Calculated properties

r2SCAN run on Ba7VW8O32(032) surface (space group P1, No. 1) finished: E_surf = 0.5 J/m²
r2SCAN run on Y2Cu3Ga5(120) surface (space group Ibam, No. 72) finished: E_surf = 1.3 J/m²
r2SCAN run on ZrPdAl2(131) surface (space group Cmcm, No. 63) finished: E_surf = 1.9 J/m²
r2SCAN run on Zn12Ge5O20(CO4) (space group P1, No. 1), (1-10) face finished: E_surf = 0.9 J/m²
r2SCAN run on CaRh3P2(001) surface (space group C2/m, No. 12) finished: E_surf = 1.5 J/m²
r2SCAN+rVV10 run on CdIn4Sb4S(20-1) surface (space group Cm, No. 8) finished: E_surf = 0.6 J/m²
r2SCAN run on monoclinic LaTaO4(001) surface finished: E_surf = 1.0 J/m²
r2SCAN+rVV10 run on PdSiS3(100) surface (space group C2/m, No. 12) finished: E_surf = 0.2 J/m²
r2SCAN run on Ca7CdZn8O16 (space group Cm), (010) surface finished: E_surf = 1.5 J/m²
r2SCAN+rVV10 run on Cu2HgSnTe4(101) surface (space group I-4, No. 82) finished: E_surf = 0.5 J/m²
r2SCAN+rVV10 run on BiScTe3(11-20) surface (space group R3m, No. 160) finished: E_surf = 0.7 J/m²
r2SCAN+rVV10 run on GaAlO3(102) surface (space group Pna21, No. 33) finished: E_surf = 1.8 J/m²
PBEsol run on Ti3MoIr(010) surface (space group Cmcm, No. 63) finished: E_surf = 1.9 J/m²
r2SCAN+rVV10 run on CuHg3Cd8Te12(10-1) surface (space group P1, No. 1) finished: E_surf = 0.3 J/m²
r2SCAN run on PdCu6(10-14) surface (space group R-3m, No. 166) finished: E_surf = 1.7 J/m²
r2SCAN+rVV10 run on GeSeS (space group I212121), (010) surface finished: E_surf = 0.6 J/m²